Simulation summary

MS2 run on ordered Cd₀.₂₅Hg₀.₅Zn₀.₂₅Te₀.₇₅S₀.₂₅ (space group Cm, no. 8) (remark: doubtful: it includes the strain energy of another functional's geometry) finished: mixing energy relative to CdHg₂ZnTe₄ and CdHg₂ZnS₄ in the Cm structure = 24.93 meV per atom
PET-OMat-S (machine-learned potential) run on PtPdCo₄ (space group F4̄3m, no. 216) finished: K0 = 169 GPa
optB88-vdW run on Rh₂PtCu₃ (space group Amm2, no. 38) finished: E_form = 0.03 eV/atom
GW (G0W0 from r2SCAN) run on ordered Mg₀.₅Cd₀.₅O (space group R3m, no. 160), at 8 GPa finished: calculated lowest direct bandgap = 2.339 eV
PBEsol run on MnCoRhSn (space group Pmmm) finished: density of states N(E) averaged over approximately EF ± 0.2 eV = 0.426 states/eV per atom, average Fermi velocity = 2.882 10⁵ m/s, spin polarization near EF = 22.76 %, G_VRH = 71.49 GPa, E_VRH = 189.8 GPa, largest local magnetic moment (spin contribution) = 3.528 Bohr magnetons
PBEsol run on PbGaAlTe₄ (space group P4/nbm, no. 125) finished: V/N = 30.9 Å3/atom
HSE06 run on HfNb₂C₂ (space group Immm, no. 71) finished: E_form = -0.81 eV/atom
r2SCAN run on CaTe (space group F-43m), at 1.5 GPa finished: calculated lowest direct bandgap = 3.505 eV